Computed values

Q: What does r²SCAN-D4//ωB97X-D3(BJ) give for the gas-phase oxidative addition Rh(MeCp) + CH3OH → RhH(CH3O)(MeCp) (remark: the same calculation in ωB97M-V missed its lab check on activation energies)?
A: The activation enthalpy at 298 K (from separated reactants, triplet path) is -20.6 kJ/mol.

Task: estimate the DD-PBE0 on r²SCAN geometries result for interstitial W in amorphous GeSe (charge state +3, EF at midgap, averaged over the lowest-energy site of each cell) (remark: not checked against measurements; a learned potential made the glass).
Answer: solution energy (against a free W atom) -6.23 eV

Task: estimate the r²SCAN on r²SCAN+rVV10 geometries result for a C atom (bonded to O and 2 C; one of 3 alike) of intact adsorbed Ir(acac)3 on bare Ir(111) (coverage 0.63 per nm²).
Answer: Bader charge of C (ground state) 0.70 e and range of the initial-state C 1s shifts over the like atoms (highest less lowest) 0.38 eV

Q: What does HSE give for interstitial O in amorphous In-Ga-Zn oxide (In:Ga:Zn = 2:1:1) (at a site where it rests at charge 0 as a peroxide ion, with O bonded to In at 2.25 Å, In at 2.34 Å, and O bonded to In at 2.23 Å, In at 2.29 Å, In at 2.30 Å) (remark: a learned potential made the glass; not checked against measurements, and a related check on crystals missed; a single hole may be bound too weakly; one site in one model; includes a lasting rearrangement of the glass)?
A: The effective correlation energy U is -1.04 eV.

Q: What does RPBE//rev-vdW-DF2 give for the reaction SiH3CH3* → CH3* + SiH3* on Si-terminated PtSi(011) (axes b < a < c) precovered with 3.8 CH2CHCH2 per nm² (A = 1.58 nm²) (remark: the barrier may be too high, as the path starts above the reactants' lowest state)?
A: The reverse activation barrier from the separately adsorbed products is 3.05 eV, the energy of the transition state relative to the gas-phase reactant is 2.71 eV and the energy of the transition state less that on the clean surface, both relative to the gas is 1.00 eV.

Task: estimate the PBEsol ΔSCF on HSE06 geometries result for an O atom (bonded to 1 H at 0.97 Å, 1 Zn at 2.11 Å and 2 In at 2.20 to 2.42 Å; bonded to the added H; 2.0 Å into the amorphous InGaZnO4 from the interface) at an O vacancy with added H and F (charge +2; 2.9 Å into the amorphous InGaZnO4 from the interface) in a stack of amorphous SiO2 on amorphous InGaZnO4 (remark: atoms' shifts narrowly missed their lab check; one small model of the interface; includes a wider rearrangement of the stack).
Answer: core-level O 1s binding-energy shift (relative to the mean line inside the amorphous InGaZnO4 without the defect) 1.37 eV, initial-state part of the O 1s shift (relative to the mean line inside the amorphous InGaZnO4 without the defect) 0.71 eV and final-state (screening) part of the O 1s shift (relative to the mean line inside the amorphous InGaZnO4 without the defect) 0.66 eV

Task: estimate the RPBE on rescaled r²SCAN geometries result for interstitial I in cubic HfN (space group No. 225) (energetically most favorable site, I dislodges N and takes its place, 6 Hf and 12 N around I, host N moved off regular sites, for HI decomposing to dissolved I and free H2) (remark: not checked against measurements; the lowest interstitial has a host atom off its site, which may take a high barrier to reach; the small cell strains the interstitial, raising its energy).
Answer: solution energy (without zero-point energy) 13.66 eV and solution energy (with zero-point energy from r2SCAN) 13.70 eV

Task: estimate the RPBE ΔSCF on r²SCAN+rVV10 geometries result for a C atom (in C3H8N; bonded to 3 H and C) of the adsorbed product of the step Zr(NEtMe)4 → Zr(NEtMe)3* + NEtMe* on bare TiN(100) surface (coverage = 0.86/nm2) (remark: its lab check passed, but had no case like this; the product may have lower forms; the hole is probably overscreened in this small cell).
Answer: core-level C 1s binding energy (from the Fermi level, calibrated to one measured line) 285.80 eV

Task: estimate the GGA-PBEsol result for the band of the umbrella of GeH3 bonded to Si (2 modes per cell) at the reacting site after the step Ge2H6(g) → GeH3* + GeH3* (at an adatom and the nearest rest atom (bare Si and bare Si)) on 2×2 adatom structure of clean Si(111) (simulation cell of 1.5 nm²) (remark: not checked against measurements; the product may have lower forms; rough, from few k-points).
Answer: infrared intensity (per cell, summed over both in-plane directions) 6.3 km/mol

Task: estimate the r²SCAN-D4//ωB97X-D3(BJ) result for the gas-phase protolysis W(CH3)5F + HF → W(CH3)4F2 + CH4 (remark: the same calculation in ωB97M-V missed its lab check on activation energies).
Answer: activation enthalpy at 298 K (from separated reactants, singlet path) -3.9 kJ/mol

Q: What does HSE give for the N–Ga complex (N_O–Ga_Mg) in cubic MgO (space group No. 225) (charge -1, spin 1/2, about C4v symmetry, nucleus: Ga with 1 N at 1.90 Å and 4 O at 2.22 Å, part of the defect and with the most spin) (remark: this charge is never the stable one; the isotropic part lacks core polarization)?
A: The isotropic ⁶⁹Ga hyperfine coupling a is 6213 MHz and the axial ⁶⁹Ga hyperfine coupling b (A∥ = a + 2b) is 49.1 MHz.

Task: estimate the LAK with a full core hole on r²SCAN geometries result for an O atom (neighbours Ga at 1.90 Å (which has 4 O), Ga at 1.91 Å (4 O), Ga at 1.93 Å (4 O); 2.78 Å from the defect) at an O vacancy (charge 0; the missing O was bonded to 2 Ga and 1 Zn; nearest metals Ga at 1.7 Å, Zn at 1.7 Å, Ga at 2.4 Å, Ga at 3.2 Å and Ga at 3.5 Å) in amorphous ternary oxide containing gallium and zinc in a mole ratio of 2 to 1 (1 eV broadening applied, energy calibrant: measured ZnO peak) (remark: not checked against measurements; a learned potential made the glass).
Answer: peak cross-section of the O K-edge absorption (the only peak) 1.36 Mb